Calculated properties

Calculations on a La$_{3}$RhPt$_{2}$In$_{3}$(10$\bar{1}$0) slab [P$\bar{6}$2m] (19.9 Å film) with PBEsol yield a surface energy of 1.21 J/m2.
Calculations on a LiF$_{2}$H(10$\bar{1}$0) slab [R$\bar{3}$m] (4.3 Å film) with r2SCAN yield a surface energy of 0.69 J/m2.
Calculations on a CaMgSb(100) slab [I4/mmm] (4.4 Å film) with r2SCAN yield a surface energy of 0.75 J/m2.
With r2SCAN, we obtain for a Cd$_{4}$HgSe$_{2}$Te$_{3}$(010) slab [R3m] (4.5 Å film) a surface energy of 0.22 J/m2.
Calculations on a Ni$_{3}$Cu(11$\bar{2}$0) slab [R$\bar{3}$m] (3.7 Å film) with BEEF-vdW (remark: doubtful: it includes the strain energy of another functional's geometry) yield a surface energy of 2.01 J/m2.
Calculations on a LaCuCoP$_{2}$(100) slab [I$\bar{4}$m2] (5.9 Å film) with MACE-MPA-0 (machine-learned potential) yield a surface energy of 1.18 J/m2.
With PBEsol, we obtain for a KCuFCl$_{2}$(100) slab [I4/mcm] (7.0 Å film) a surface energy of 0.21 J/m2.
Calculations on the (110) surface of Rb3CrH6 [Fm-3m] (6.2 Å film) with SevenNet-0 (machine-learned potential) yield a surface energy of 0.09 J/m2.
With r2SCAN, we obtain for a CoNi$_{2}$Cu(100) slab [I4/mmm] (3.5 Å film) a surface energy of 2.18 J/m2.
With optB88-vdW, we obtain for the (11-20) surface of PdCu2Sn2 [P-6m2] (4.4 Å film) (remark: doubtful: it includes the strain energy of another functional's geometry) a surface energy of 0.83 J/m2.
With r2SCAN, we obtain for an Y$_{3}$Ir(010) slab [Pnma] (9.2 Å film) a surface energy of 1.01 J/m2.
Calculations on a Ca$_{2}$Pd$_{6}$Sb(001) slab [C2/m] (12.1 Å film) with r2SCAN yield a surface energy of 1.08 J/m2.